Simulation summary

| formula | system | theory | remark | migration barrier of the pair of substitutional Si and a vacancy on Rh sites (along [-101]) [eV] | migration barrier of the pair of substitutional Si and a vacancy on Rh sites (along [1-21]) [eV] | migration barrier of the Si interstitial or interstitialcy (along [-101]) [eV] | migration barrier of the Si interstitial or interstitialcy (along [1-21]) [eV] |
|---|---|---|---|---|---|---|---|
| Si transport along the coincidence interface of Rh(111) with α-Al2O3(0001), Al-terminated | 3:1 heterointerface supercell, azimuthal angle 30°, misfit strain of -2.2% and -2.2% accommodated in Al2O3 | DFT (r2SCAN) | this method missed its lab check; an idealized interface; the cell's two interfaces act on each other across the thin layer | 1.09 | 1.09 | 2.38 | 2.38 |